Crystal; Space group; System; Theory; Remark; Result
4H-SiC; P63mc; W on Si's site, in its lowest form at each charge; r2SCAN; not checked against measurements; "algebraically smallest eigenvalue of Pij, the elastic dipole tensor, in the 0 charge state (positive if the crystal expands) 7.8 eV; median of the three elastic dipole tensor eigenvalues for the defect with charge 0 (positive when the crystal tends to expand) 12.9 eV; highest principal component of the elastic dipole tensor, P_max (charge state 0, positive for expansion of the host) 12.9 eV"
the gas-phase dissociation FeBr(CO)4 → Fe(CO)4 + Br; -; -; B2GP-PLYP-D3(BJ)//ωB97X-D3(BJ); "not checked against measurements; a ground state's spin is unsure; spin-contaminated"; energy required to break the bond at T = 0 K 2.75 eV
amorphous Al2O3 with 7.2 OH/nm²; -; "reaction Mo(C6H6)2 → Mo(C6H6)* + C6H6 at a full inhibitor layer of acetylacetone (enol) (bound by Hacac + OH* → C5H7O2* + H2O; 3.6 per nm²), in-plane cell area 1.11 nm²"; optB88-vdW//r2SCAN+rVV10; "not checked against measurements; a higher saddle may lie on the way; a structure isn't fully relaxed; from a constrained structure, not a true saddle; one patch of a glass that a learned potential made; the slab has a lower form"; "transition-state level, with the zero of energy at the separated reactants 3.67 eV; shift of the transition-state energy by the inhibitor, inhibited less uninhibited surface, each at its best site 3.04 eV"
amorphous Ga2O3; -; "O atom (bonded to 3 Ga; 2.74 Å from the defect) at an O vacancy holding one H (charge -1; as H on metal; the missing O was bonded to 4 Ga; nearest metals Ga at 1.2 Å, Ga at 1.5 Å, Ga at 3.2 Å, Ga at 3.4 Å and Ga at 3.4 Å)"; HSE06 on r2SCAN geometries; "such values missed their lab check; a learned potential made the glass; metals trap two of the electrons, and in HSE06 such forms are almost never as stable as charge +1"; ¹⁷O C_Q 5.67 MHz
hydroxylated (-111)-oriented monoclinic HfO2 surface with 2.3 × 10¹⁴ terminal and 2.3 × 10¹⁴ bridging OH per cm²; -; "gain peak (mostly the antisymmetric deformation of CH3 bonded to N; the higher in wavenumber of 2 such) in the infrared difference spectrum (after less before, reacting groups only, field normal to the surface, 20 cm-1 line width) of the step O-H* + SiMe2(NMe2)2 → O-SiMe2(NMe2)* + HNMe2, 1.3 nm² per periodic cell"; r2SCAN+rVV10; "such values missed their lab check in r2SCAN+rVV10; the product may have lower forms"; harmonic vibrational wavenumber ν̃ 1503 cm⁻¹
H2O adsorbed on fluorinated hexagonal La2O3(0001), with 15.0 F per nm²; -; undissociated, 0.83 molecules/nm²; r2SCAN+rVV10; "one of several forms of this termination; the surface is metastable, as it has a lower form; a bond of the surface opens"; "Q_Bader(adsorbate), net 0.03 e; VL shift upon adsorption -0.09 eV"
non-crystalline In–Ga–Zn oxide with [In]:[Ga]:[Zn] = 5:1:6; -; "In atom (bonded to 6 O; 2.86 Å from the defect) at interstitial H (charge -1; as H on metal; nearest metals In at 2.1 Å, In at 2.2 Å, In at 2.2 Å, In at 2.9 Å and Zn at 2.9 Å)"; LAK on r2SCAN geometries; "such values missed their lab check, which had only other elements; a learned potential made the glass; usually not the lowest form at this charge"; ¹¹⁵In C_Q -202 MHz
gas-phase reaction Ru(EtCp)Me(CO)2 + SiH4 → Ru(EtCp)H(CO)2 + SiH3Me; -; -; r2SCAN-D4//PBE0-D3(BJ); not checked against measurements; molar enthalpy of reaction, Δ_rH_m, at 298 K -67.9 kJ mol⁻¹
Y+Ta co-substituted ZrO2 with the tetragonal P42/nmc structure (cation-site fractions: 6.25% Y, 6.25% Ta); -; σ = 0, single SQS configuration, Zr28Y2Ta2O64; HSE06 on r2SCAN+rVV10 geometries; the same calculation in r2SCAN+rVV10 missed its lab check; energy referenced to the polar Pca21 structure 21.6 meV per formula unit
Si substituting for C close to the interface between SiO2 and 4H-SiC(11-20); -; in 4H-SiC, 2.0 Å from interface 2, site coordinated by 4 Si; HSE06; "one site in one model; this method missed its lab check"; effective electron correlation energy, U_eff, of the defect in charge state 0 2.71 eV
an N dangling bond (backed by two Si) near the interface of Si3N4 on the polar faces of GaN; -; 3.3 Å into the amorphous Si3N4 from interface 1, the Ga face, (0001), of GaN against Si3N4; r2SCAN; "one site in one model; the defect moves or rebonds away from this site; the same calculation in HSE06 missed its lab check"; (0/-1) charge transition level above the VBM of GaN 1.08 eV
clean GaN(10-10); -; "O atom (in ClMoO2; bonded to Mo, and to Ga of the surface) of the adsorbed product of the step MoO2Cl2 → MoO2Cl* + Cl*, 1.01 nm⁻² coverage"; HSE06 ΔSCF on r2SCAN+rVV10 geometries; "its lab check passed, but had no case like this; the product may have lower forms; less sure, as electrons probably drifted into a level that the hole pulls down"; O 1s XPS binding energy referred to the vacuum level of the surface before adsorption and calibrated to a single measured peak 535.67 eV
titanium at the coincidence-lattice interface of molybdenum (110) with the nitrogen-terminated (0001) face of WC-type TaN; -; areal solute density 1/1.05 nm⁻², commensurate 15:14 surface cells, θ = 0.4°, ε(TaN) = 1.4%, -0.7%; r2SCAN; "this method missed its lab check; an idealized interface, with no sites tried inside the TaN; the fracture surfaces are metastable"; "Rice-Wang embrittlement energy per solute atom, signed negative for embrittlers and positive for cohesion enhancers, solute ending up on the TaN fracture surface -2.32 eV; change in interfacial work of separation ΔW_sep per area, solute on the TaN side after fracture -0.35 J m-2"
non-crystalline In–Ga–Zn oxide with [In]:[Ga]:[Zn] = 4:1:1; -; In atom (bonded to 5 O at 2.08 to 2.23 Å), defect-free quenched configuration #1; r2SCAN; "such values missed their lab check, which had only other elements; a learned potential made the glass"; "¹¹⁵In C_Q 266 MHz; ηQ 0.36"
amorphous InGaZnO4 of low density (5.24 g/cm³); -; "O atom (bonded to 1 In, 1 Ga and 1 Zn; 3.17 Å from the defect) at an O vacancy holding one H (charge +1; as H on metal; the missing O was bonded to 1 In, 1 Ga and 1 Zn; nearest metals Zn at 1.8 Å, In at 2.0 Å, Ga at 2.8 Å, Zn at 3.0 Å and Zn at 3.3 Å)"; LAK on r2SCAN geometries; "such values missed their lab check; a learned potential made the glass; the structure isn't a minimum in HSE06"; ¹⁷O C_Q 4.74 MHz
dissociative ionization of gaseous SnOCl2 by electron impact to give rearranged SnOCl⁺, neutral Cl and 2 outgoing electrons; -; -; PBE0-D3(BJ)//ωB97X-D3(BJ); not checked against measurements; 0 K thermochemical limit for the reaction 11.48 eV
two-atom system of uncharged Zn and In in free space; -; lowest state found, E(AB) − E(A) − E(B); scalar-relativistic MP2; not checked against measurements; "interatomic potential energy U(r) at r = 0.8 Å 420.5 eV; interatomic potential energy U(r) at r = 0.9 Å 266.9 eV; interatomic potential energy U(r) at r = 1 Å 168.7 eV; interatomic potential energy U(r) at r = 1.1 Å 105.2 eV; interatomic potential energy U(r) at r = 1.2 Å 66.26 eV; interatomic potential energy U(r) at r = 1.3 Å 42.37 eV"
*CH3N(CH)CCH2 → *CH3N(CH)CCH + *H on the Al/Co-terminated CoAl(110) facet; -; -; rev-vdW-DF2; not checked against measurements; ΔE of reaction with adsorbates at infinite separation -0.63 eV
amorphous SiO2 with 4.1 OH/nm²; -; gain peak (mostly the antisymmetric Si-O stretch of O bonded to two Si) in the infrared difference spectrum (after less before, reacting groups only, field normal to the surface, 20 cm-1 line width) of the step O-H* + Si(nPr)Cl3 → O-Si(nPr)Cl2* + HCl, 1.5 nm² per periodic cell; r2SCAN+rVV10; "not checked against measurements; one small patch, and a learned potential made the glass; the product may have lower forms"; increase in infrared intensity per cell (equivalent single line of the same height) 200 km/mol
F/Si(110) at a coverage of one F on every top-layer Si atom; -; "etch step (*Si)SiF3 + HF(g) → *SiH + SiF4(g) (HF breaking the last Si-Si back bond; once the site has reacted with 2 F2), A_cell = 1.25 nm²"; RPBE//r2SCAN+rVV10; "r2SCAN+rVV10 missed its lab check on barriers; a higher saddle may lie on the way; a lower path may exist"; "activation barrier relative to the adsorbed reactants 2.04 eV; transition-state energy minus the sum of the isolated reactant energies 2.09 eV; overall energy barrier (largest increase from any state to a subsequent one, including desorption) 2.09 eV"
non-crystalline In–Ga–Zn oxide with [In]:[Ga]:[Zn] = 3:2:1; -; "O atom (bonded to 2 In and 1 Zn; 2.91 Å from the defect) at interstitial H (charge -1; as H on metal; nearest metals In at 1.7 Å, Zn at 2.8 Å, In at 3.1 Å, Ga at 3.2 Å and Ga at 3.2 Å)"; LAK on r2SCAN geometries; "such values missed their lab check; a learned potential made the glass; usually not the lowest form at this charge; the sign means little, as η is near 1"; ¹⁷O C_Q 4.14 MHz
gaseous gallium trifluoride (GaF3); -; Ga atom (bonded to 3 F), isolated, in vacuum; RPBE ΔSCF on r2SCAN+rVV10 geometries; its lab check passed, but lacked some of these elements; Ga 2p3/2 core-level shift with respect to Ga bound to 3 C in gaseous Ga(CH3)3 3.76 eV
hexagonal MoP; P-6m2, hexagonal; free-standing (0001) slab, 0.48 nm thick,, 3-atomic-layer slab with two P-terminated surfaces; PBEsol on rescaled r2SCAN geometries; this method missed its lab check on elements' work functions; WF 5.48 eV
gaseous trimethoxyphosphine (P(OMe)3); -; "C atom (bonded to 3 H and O; one of 3 alike), isolated, in vacuum"; HSE06 ΔSCF on r2SCAN+rVV10 geometries; -; "C 1s BE (vs. E_vac, one-point calibration to experiment) 292.36 eV; ΔBE(C 1s) vs. gas-phase CH4 (reference C bonded to 4 H) 1.52 eV"
Ni_2/ML-MoS2 (ML = monolayer); -; most stable configuration found, no reaction with the surface; rev-vdW-DF2; "the same calculation in r2SCAN+rVV10 missed its lab check; the program warned about an electronic state"; per-atom atomization energy of the supported cluster, to free atoms and the bare surface 3.46 eV
gas-phase ion-pair formation e⁻ + ZrCl2(OMe) → ZrCl(OMe)⁺ + Cl⁻ + e⁻; -; -; CCSD(T)//ωB97X-D3(BJ); not checked against measurements; 0 K thermochemical limit for the reaction 8.34 eV
polar orthorhombic (Pca21) Hf0.5Zr0.5O2 with W on 6.25% of the cation sites and compensating vacancies on 3.12% of the cation sites; -; stress-free, one quasi-random Zr15Hf14W2O64 cell; HSE06; not checked against measurements; calculated Eg (counting any defect levels) 3.99 eV
rutile-phase TiO2 containing 2 Ga in place of Ti and 1 vacant O site per 8 formula units; -; most stable configuration found, (101)-oriented film pseudomorphic on MoO2, P1 symmetry, axes of the ideal rutile cell; LDA; "the same calculation in r2SCAN+rVV10 missed its lab check; for one orientation of the dopants; r2SCAN+rVV10 missed a lab check of how strain shifts anatase's soft mode; undoped rutile TiO2 comes out much too soft"; "soft-mode frequency along the a axis 74 cm⁻¹; soft-mode frequency along the b axis 70 cm⁻¹; soft TO mode frequency for E ∥ c 132 cm⁻¹; ratio of the soft-mode dielectric strength to the ionic permittivity along a 0.30; relative weight of the soft mode in the phonon part of the permittivity (E ∥ b) 0.31; Δε_soft/ε_ion along c 0.34"
clean TiN(100); -; "reaction [C2H6N]* + Ru(EtCp)2 → EtCp* + [C2H6N]Ru(EtCp) (Ru(EtCp)2 = bis(ethylcyclopentadienyl)ruthenium) at a full inhibitor layer of bis(dimethylamino)dimethylsilane (bound by SiMe2(NMe2)2 → SiC4H12N* + C2H6N*; 1.1 per nm²), less one molecule per cell,, in-plane cell area 1.78 nm²"; rev-vdW-DF2//r2SCAN+rVV10; "not checked against measurements; the separated products may be too high"; ΔE_rxn (separated reactants → separated products) 2.35 eV
bixbyite In2O3; Ia-3, cubic; Cd-for-In substitution (Cd(In)), ground-state structure at each charge state q; HSE06; not checked against measurements; "ε(0/1-) − Ev 0.89 eV; pressure coefficient of the energy separation from the VBM up to the (0/-1) level 10 meV/GPa; d(EC − ET)/dp, 0/-1 level 27 meV/GPa"
reaction Rh(C2H4)2(acac)* → Rh(CH3C(O)CHC(CH2)O)(C2H4)2* + H* on Rh(111); -; acac: acetylacetonate; RPBE//rev-vdW-DF2; "it probably has a faster way to split; the reactant is unbound in this method, so this means little"; forward activation barrier from the adsorbed reactant 0.55 eV
two-atom system of uncharged Cd and W in free space; -; lowest state found, E(AB) − E(A) − E(B); scalar-relativistic PBE0; "not checked against measurements; lacks spin-orbit coupling, which matters here"; "interatomic potential energy U(r) at r = 1.8 Å 10.39 eV; interatomic potential energy U(r) at r = 2 Å 4.380 eV; interatomic potential energy U(r) at r = 2.2 Å 1.510 eV; interatomic potential energy U(r) at r = 2.4 Å 0.196 eV; interatomic potential energy U(r) at r = 2.6 Å -0.339 eV"